First-principles data

InLaSi (space group #47) by GGA-PBEsol => ΔEf -0.55 eV per atom
Cd2MgSrZn2 (space group #164) by PET-OMAD-S (machine-learned potential) => ΔEf -0.21 eV per atom
C5Si4Ti (space group #8) by GGA-PBEsol => ΔEf 0.50 eV per atom
MoAs2 (space group Pa-3) by r2SCAN meta-GGA => ΔEf 0.20 eV per atom
double perovskite Ba2ScNbO6 (space group Fm-3m) by MACE-MPA-0+D3(BJ) (machine-learned potential) => ΔEf -3.31 eV per atom
Li3GdAs2 (space group P-3m1) by GGA-PBEsol => ΔEf -1.02 eV per atom
GaInN6Sc4 (space group #12) by PET-OMat-S (machine-learned potential) => ΔEf -1.23 eV per atom
Ga2HfScTa2 (space group #74) by GGA-PBEsol => ΔEf -0.37 eV per atom
B4InP4Sb (space group #82) by PET-OMat-S (machine-learned potential) => ΔEf -0.06 eV per atom
AlCuLa (space group #44) by r2SCAN meta-GGA => ΔEf -0.36 eV per atom
Al3Bi4Ga2P (space group #160) by GGA-PBEsol => ΔEf 0.03 eV per atom
Au2GaY2 (space group #65) by optPBE-vdW => ΔEf -0.78 eV per atom
Ag2PbSe2 (space group #139) by GGA-PBEsol => ΔEf -0.18 eV per atom
Ba2Se6TiZr (space group #225) by DFT-LDA => ΔEf -1.55 eV per atom
MgO4Ti2 (space group #63) by TPSS (remark: doubtful: it includes the strain energy of another functional's geometry) => ΔEf -2.90 eV per atom
Sn5C3Si2 (space group Cm) by r2SCAN+SOC (remark: doubtful: it includes the strain energy of another functional's geometry) => ΔEf 0.64 eV per atom
Rb2Ba2BiSb (space group P-4m2) by r2SCAN meta-GGA => ΔEf -0.88 eV per atom
ZrVS4 (space group P2/m) by vdW-DF-C09 => ΔEf -1.44 eV per atom
TaNb3Ti2C3 (space group P3m1) by GGA-PBEsol => ΔEf -0.60 eV per atom
AsBi2PY4 (space group #10) by GGA-PBEsol => ΔEf -1.27 eV per atom
VCr2S6 (space group P-31m) by rVV10 => ΔEf -0.78 eV per atom
Cs2FH2I3 (space group #42) by r2SCAN meta-GGA => ΔEf -1.37 eV per atom
PbHg2ZnTe4 (space group P-4m2) by MS-B86bl => ΔEf -0.23 eV per atom
BiO12Y6 (space group #148) by DFT-LDA => ΔEf -3.41 eV per atom
YSc2Al3N6 (space group P-3m1) by r2SCAN meta-GGA => ΔEf -1.60 eV per atom
LaRhSc2Zn2 (space group #107) by SG4 => ΔEf -0.44 eV per atom
Al3LaSc2 (space group #123) by rMS-RPBEl => ΔEf -0.40 eV per atom
Ni3Ti2 (space group #12) by r2SCAN+rVV10 => ΔEf -0.35 eV per atom
AlOSc3 (space group #221) by RPA@r2SCAN => ΔEf -1.50 eV per atom
CdPbSSe (space group #156) by r2SCAN meta-GGA => ΔEf -0.69 eV per atom
As2Li2MgZn (space group #115), superlattice, 1/1 stacking by PET-OMat-S (machine-learned potential) => ΔEf -0.62 eV per atom
C4Mo2SiTi (space group #156) by BEEF-vdW => ΔEf 0.16 eV per atom